Within LDA, a neutral Cl vacancy (VCl) in Sn2F3Cl in P2_13 (24-atom supercell, referenced to the pure elements) (remark: doubtful: it includes the strain energy of another functional's geometry) is found to have an E_form of 3.7 eV.
Within HISS, In3N2P (100) in Imm2 (5.6 Å slab) is found to have a calculated E_g of 1.8 eV.
B2AlIn5Sb4As4 in Imm2 was studied in r2SCAN, where its formation energy equals 0.0 eV/atom.
Within rev-vdW-DF2, MnVSn2Se8 in P-1 (remark: not the ground state) is found to have a calculated E_g of 0.0 eV.
Li-site Sc (ScLi) in ferroelectric LiTaO3 (substitution level 1/8) was studied in r²SCAN+rVV10, where its substitutional energy equals 0.0 eV.
Within r2SCAN, Mg-site Ni (NiMg) in antifluorite Mg2Ge in Fm-3m (substitution level 1/32) (remark: doubtful: the moment doesn't fit the electron count, so bands are partly filled on this k-mesh) is found to have a net μ_spin per cell of 0.889 Bohr magnetons and a maximum spin magnetic moment on a single atom of 0.719 Bohr magnetons.
BaNiO2 (100) in Cmcm (5.6 Å slab) was studied in HSE06, where its EA equals 1.9 eV.
Within MS0, Sc2SnN (11-20) in P6_3/mmc (8.2 Å slab) is found to have a near-Fermi-level density of states (DOS, window half-width ≈ 0.2 eV) of 0.586 states/eV per atom.
Within rev-vdW-DF2, Ta2ZnBr5Cl in Cm (remark: doubtful: the average over energy may be far from the value at the Fermi level itself, and can even change the other way) is found to have a near-Fermi-level density of states (DOS, window half-width ≈ 0.4 eV) of 0.436 states/eV per atom.
Within r2SCAN, Fe substituting for As in CdAs2 in I4122 (1 in 16) is found to have a net μ_spin per cell of 3 Bohr magnetons and a maximum spin magnetic moment on a single atom of 2.981 Bohr magnetons.
Within HSE06, K2TlAgH4 in Imm2 is found to have a m_h* (harmonic average over directions) of 0.440 mₑ and a median energy of optical transitions of 4.376 eV.
Within EAM (force field), FeAgPd5Cu2 in Fmm2 is found to have a bulk modulus B_0 of 162 GPa.